Calculations on Sn2ZnO5 (C2/c, monoclinic) (on the lattice of ZnGe2O5) with evGW0@PBEsol yield a computed smallest direct gap of 3.776 eV.

Calculations on SnCd4Se2Te3 (R3m) with PET-MAD-S 1.6 (machine-learned potential) yield a lowest optical phonon at the zone centre (negative if imaginary) of 31.67 cm⁻¹.

With GGA-PBEsol, we obtain for HgInPd10Se2 (I4/mmm, tetragonal) (-1% biaxial strain in the (001) plane) a density of states within about 0.4 eV of the Fermi level of 0.353 states/eV per atom, an energy relative to the unstrained cell of 1.278 meV/atom and a mean in-plane stress, positive in tension of -1.320 GPa.

With GGA-PBEsol, we obtain for PbZr4SiN2 (P2/m, monoclinic) a volume of 16.5 Å³/atom.

Calculations on LuLiNaSbS4 (P2/m, monoclinic) with DFT-LDA yield a computed band gap of 1.43 eV.

With v2-sregTM, we obtain for PdNiSn2 (P4mm) (+4.5% biaxial strain in the (001) plane) a density of states within about 0.2 eV of the Fermi level of 0.458 states/eV per atom and a mean Fermi velocity of 5.231 10⁵ m/s.

Calculations on Ti3N2 (R-3c, rhombohedral) (on the lattice of Zr3N2) with r2SCAN meta-GGA yield a density of states within about 0.2 eV of the Fermi level of 0.581 states/eV per atom.

With r²SCAN+D3(BJ), we obtain for C10H6S2 (P-1, triclinic) (on the lattice of C10H6Se2) (remark: doubtful) a hole mass (harmonic mean over directions) of 3.390 m_e.

Calculations on MoCuO4 (Cmcm, orthorhombic) (+0.8% uniaxial strain along [100]) with r2SCAN meta-GGA yield a largest spin moment on one atom of 0.689 μB, an energy relative to the unstrained cell of 0.430 meV/atom and a uniaxial stress, positive in tension of 1.428 GPa.

Calculations on B2 InLa with AM05 yield a volume of 29.6 Å³/atom.

Calculations on AlLiK2H6 (Fm-3m, cubic) with LAK yield an electron effective mass of 0.50 m_e.

Calculations on Ga4MgSr (P6/mmm, hexagonal) with r2SCAN meta-GGA yield a volume of 21.3 Å³/atom.